Computed values

Formula  Space group  Method  Remark  Result
Se3TeZn4  P-43m  PBEsol+D3(BJ)  without LO-TO splitting  highest optical phonon frequency at Γ 221 cm-1
MgZn2SeTe2  Cm  GGA-PBEsol  -  V/N 27.5 A^3/atom